Si (silicon) in Fd$\bar{3}$m, ordered substitutional alloy with B occupying 1/8 of the Si sites, neutral Si7B cell of symmetry P-43m, in tension along [111], other stresses relaxed by DFT-r2SCAN -> length of the most stretched Si–B bond at 0% tensile strain 2.065 Å, length of the most stretched Si–B bond at 1% tensile strain 2.073 Å, length of the most stretched Si–B bond at 2.5% tensile strain 2.086 Å, length of the most stretched Si–B bond at 5% tensile strain 2.105 Å, length of the most stretched Si–B bond at 7.5% tensile strain 2.146 Å, length of the most stretched Si–B bond at 10% tensile strain 2.197 Å